Computed values

crystal  space group  system  theory  remark  result
CuBiO3  P21/c  (001) surface, 8.4 Å film  hybrid DFT (HSE06)  -  mean distance to the closest neighbouring atom 1.878 Å; geometric slab thickness excluding atomic radii 7.053 Å; shortest interatomic contact 1.780 Å
RhAu4  I4/m  (110) surface, 13.5 Å film  DFT (r2SCAN)  -  mean distance to the closest neighbouring atom 2.795 Å; geometric slab thickness excluding atomic radii 12.38 Å; shortest interatomic contact 2.745 Å
(11-20) Ti2SnN surface  No. 160  film thickness 7.7 Å  DFT (r2SCAN)  -  mean distance to the closest neighbouring atom 2.220 Å; geometric slab thickness excluding atomic radii 6.675 Å; shortest interatomic contact 1.935 Å
(100) AuSn5Sb4 surface  No. 139  film thickness 4.2 Å  DFT (r2SCAN)  -  mean distance to the closest neighbouring atom 2.840 Å; geometric slab thickness excluding atomic radii 3.224 Å; shortest interatomic contact 2.777 Å
(010) RhNiCu2 surface  No. 12  film thickness 7.7 Å  DFT-PBEsol  -  mean distance to the closest neighbouring atom 2.446 Å; geometric slab thickness excluding atomic radii 6.283 Å; shortest interatomic contact 2.386 Å
(001) Sn4S5 surface  No. 87  film thickness 11.1 Å  DFT-PBEsol  -  mean distance to the closest neighbouring atom 2.633 Å; geometric slab thickness excluding atomic radii 8.826 Å; shortest interatomic contact 2.616 Å
(110) HfTiMnRh surface  No. 99  film thickness 4.4 Å  DFT (r2SCAN)  doubtful  mean distance to the closest neighbouring atom 2.570 Å; geometric slab thickness excluding atomic radii 2.462 Å; shortest interatomic contact 2.508 Å
(110) ordered SrMg0.5Zn0.5 surface  No. 225  film thickness 8.4 Å  DFT (r2SCAN)  -  mean distance to the closest neighbouring atom 3.385 Å; geometric slab thickness excluding atomic radii 5.962 Å; shortest interatomic contact 3.193 Å
(110) ordered GeS0.5Te0.5 surface  No. 11  film thickness 6.6 Å  hybrid DFT (HSE06)  -  mean distance to the closest neighbouring atom 2.551 Å; geometric slab thickness excluding atomic radii 6.259 Å; shortest interatomic contact 2.400 Å
(10-10) TiMoSi surface  No. 189  film thickness 5.9 Å  DFT (r2SCAN)  -  mean distance to the closest neighbouring atom 2.500 Å; geometric slab thickness excluding atomic radii 4.217 Å; shortest interatomic contact 2.433 Å
(100) Sc2In3GaN6 surface  No. 12  film thickness 14.4 Å  DFT (r2SCAN)  -  mean distance to the closest neighbouring atom 2.144 Å; geometric slab thickness excluding atomic radii 12.91 Å; shortest interatomic contact 1.956 Å
ScPt4Al3  R-3m  (11-20) surface, 8.6 Å film  DFT (r2SCAN)  -  mean distance to the closest neighbouring atom 2.562 Å; geometric slab thickness excluding atomic radii 6.477 Å; shortest interatomic contact 2.489 Å
(10-10) C14 TiCr2 surface  -  film thickness 8.4 Å  DFT (r2SCAN)  -  mean distance to the closest neighbouring atom 2.457 Å; geometric slab thickness excluding atomic radii 6.800 Å; shortest interatomic contact 2.214 Å
(110) RbPS3 surface  No. 71  film thickness 5.4 Å  hybrid DFT (HSE06)  -  mean distance to the closest neighbouring atom 2.302 Å; geometric slab thickness excluding atomic radii 2.579 Å; shortest interatomic contact 1.973 Å
SrAg2Zn  R-3m  (11-20) surface, 4.5 Å film  DFT (r2SCAN)  -  mean distance to the closest neighbouring atom 2.798 Å; geometric slab thickness excluding atomic radii 2.413 Å; shortest interatomic contact 2.654 Å
PdZn5  Amm2  (110) surface, 7.0 Å film  DFT-PBEsol  -  mean distance to the closest neighbouring atom 2.528 Å; geometric slab thickness excluding atomic radii 5.064 Å; shortest interatomic contact 2.487 Å
(100) Sc2Ni2Si surface  No. 71  film thickness 7.8 Å  DFT (r2SCAN)  -  mean distance to the closest neighbouring atom 2.449 Å; geometric slab thickness excluding atomic radii 5.919 Å; shortest interatomic contact 2.291 Å
Y2PtTe  -  (11-20) film, about 12 Å thick (on the ordered crystal's own axes), with Ir for the outermost Pt  DFT-PBEsol  -  mean distance to the closest neighbouring atom 2.803 Å; distance between the outermost atomic planes 10.81 Å; nearest-neighbor distance between a substituted site and the rest of the film 2.646 Å
Ru  R-3m  (0001) surface, 17.1 Å film  DFT (r2SCAN)  -  mean distance to the closest neighbouring atom 2.595 Å; geometric slab thickness excluding atomic radii 14.83 Å; shortest interatomic contact 2.554 Å
(001) Pt2SnBi surface  No. 59  film thickness 14.8 Å  DFT (r2SCAN)  -  mean distance to the closest neighbouring atom 2.747 Å; geometric slab thickness excluding atomic radii 13.34 Å; shortest interatomic contact 2.686 Å
(010) ordered In1.5Ga0.5NAs surface  No. 8  film thickness 3.8 Å  DFT (r2SCAN)  -  mean distance to the closest neighbouring atom 2.101 Å; geometric slab thickness excluding atomic radii 3.764 Å; shortest interatomic contact 1.853 Å
Nb6Ni7  R-3m  (10-11) surface, 8.2 Å film  DFT (r2SCAN)  -  mean distance to the closest neighbouring atom 2.501 Å; geometric slab thickness excluding atomic radii 7.548 Å; shortest interatomic contact 2.375 Å
(100) Ga4NAs2Sb surface  No. 121  film thickness 13.8 Å  DFT (r2SCAN)  -  mean distance to the closest neighbouring atom 2.201 Å; geometric slab thickness excluding atomic radii 11.89 Å; shortest interatomic contact 1.973 Å
TiNb2Ga2  P4/mbm  (101) surface, 12.4 Å film  DFT (r2SCAN)  -  mean distance to the closest neighbouring atom 2.596 Å; geometric slab thickness excluding atomic radii 11.53 Å; shortest interatomic contact 2.486 Å